crystal	space group	case	functional	result	experiment
InPbSi	P63/mmc	-	GGA-PBEsol	electronic density of states near the Fermi level (within about 0.2 eV) 0.528 states/eV per atom	-
triclinic KBH8O7	P-1, #2	-	MACE-MPA-0+D3(BJ) (machine-learned potential)	formation enthalpy -1.43 eV/atom	-
monoclinic CuGaSSe	Cc, #9	+2.4% (100) biaxial strain, out-of-plane dimension fixed	B3LYP	calculated E_g 1.52 eV	unstrained CuGaSSe (I-42d): optical gap 1.92 eV (absorption)
rhombohedral ordered In0.2Al0.8P	R3m, #160	-0.5% uniaxial strain parallel to [0001]	GGA-PBE	average electron effective mass 0.34 m_e	-